DFT results

| Compound | Space group | Method | Calculated band gap [eV] |
|---|---|---|---|
| rhombohedral K2NaAg3Sb2 | R-3m | r2SCAN meta-GGA | 1.28 |